[r2SCAN+rVV10] Ce3Cl6O4Ta (space group P63/m): mean atomic volume = 20 Å³ per atom
[r2SCAN+rVV10] AgAuI6Tc (space group R3): mean atomic volume = 33 Å³ per atom
[DFT-r2SCAN] Ag2YTe2I (space group R3m): mean atomic volume = 33 Å³ per atom
[DFT-r2SCAN] FeGd3O6 (space group Cmc21): mean atomic volume = 14 Å³ per atom